Computed values

formula, system, method, remark, activation energy from the adsorbed state [eV], apparent barrier referenced to separated reactants [eV], reverse activation energy from the adsorbed products [eV], overall kinetic barrier for reaction and desorption (largest cumulative climb between any state and a later one) [eV]
α-cristobalite SiO2(101) with 4.9 single silanols per nm², "reaction O-Fe(iPr-amd)* + H2S → O-Fe(SH)* + HiPr-amd (co-reactant's ligand exchange; following O-H* + Fe(iPr-amd)2 → O-Fe(iPr-amd)* + HiPr-amd; the grafted Fe is bonded to one O and one OH of the surface; iPr-amd = N,N'-diisopropylacetamidinato), 1.63 nm² cell", RPBE//r2SCAN+rVV10, r2SCAN+rVV10 missed its lab check on barriers, 0.23, 0.04, 1.13, 0.48